RbNa₂P (Fm3̄m) was studied in TASK, where its harmonic mean of the directional hole effective masses equals 0.596 m₀.
Ba₂Cu₂HfSe₃S₂ (C2/m) was studied in DFT (r2SCAN), where its harmonic mean of the directional hole effective masses equals 0.548 m₀, its Γ-point frequency of the computational cell's topmost phonon branch equals 283.9 1/cm and its E_mix (ref. Ba₂Cu₂HfS₅ and Ba₂Cu₂HfSe₅, both C2/m) equals 6.277 meV atom⁻¹.
Within HLE17, MgZn₂P₂ (P3̄m1) is found to have a harmonic mean of the directional hole effective masses of 0.351 m₀.
Ca₄AsS₂Cl (I4/mmm) was studied in DFT (PBEsol), where its harmonic mean of the directional hole effective masses equals 0.468 m₀, its VRH shear modulus G equals 34.86 GPa, its E_VRH equals 85.20 GPa, its second-order elastic constant C11 equals 124.1 GPa, its second-order elastic constant C12 equals 19.33 GPa and its second-order elastic constant C13 equals 19.04 GPa.
Within DFT (PBEsol), RbCdInF₆ (P312) (remark: doubtful: two programs disagree under PBEsol) is found to have a harmonic mean of the directional hole effective masses of 7.035 m₀.
Within DFT (PBEsol), ScSb3S6 (R-3) is found to have a harmonic mean of the directional hole effective masses of 0.691 m₀ and a Γ-point frequency of the computational cell's topmost phonon branch of 360.9 1/cm.
Ca₂AlBiO₆ (I4/m) was studied in AK13 (remark: doubtful), where its harmonic mean of the directional hole effective masses equals 1.927 m₀.
Within rMS-RPBEl, magnesium germanium nitride (P3m1) (remark: doubtful: the gap is so narrow that the bands may be inverted) is found to have a harmonic mean of the directional hole effective masses of 0.369 m₀.
Ba₃Sc₄O₉ (R3̄) was studied in DFT (r2SCAN) (remark: doubtful: two programs disagree under PBEsol), where its harmonic mean of the directional hole effective masses equals 1.249 m₀.
Within hybrid DFT (HSE06), KRbLaYTe₂S₂ (P2/m) is found to have a harmonic mean of the directional hole effective masses of 0.419 m₀, a VRH shear modulus G of 19.96 GPa, an E_VRH of 49.45 GPa, a Γ-point frequency of the computational cell's topmost phonon branch of 224.8 1/cm, a Poisson's ratio (Hill) of 0.239 and a longitudinal wave velocity of the polycrystalline aggregate of 3.767 km s⁻¹.
Within DFT (r2SCAN), LiCNS (R3m) is found to have a harmonic mean of the directional hole effective masses of 1.399 m₀.
Tl4H4TeSe3 (P1) was studied in rVV10 (remark: doubtful), where its harmonic mean of the directional hole effective masses equals 2.627 m₀.